BiBa2SbO6 in Cm by rSCAN (remark: doubtful: it includes the strain energy of another functional's geometry) => E_f -2.18 eV/atom
PdNb2 in Fmmm by DFT-HSE06 => K0 197 GPa